First-principles data

r2SCAN meta-GGA gives monoclinic NaCu$_4$O(PO$_4$)$_2$Cl in P2$_1$/c a theoretical VBM–CBM gap of 1.0 eV.